Q: What does MS0 give for NaLiSn2I6 (R3)?
A: The hole conductivity effective mass (directional harmonic mean) is 0.348 mₑ.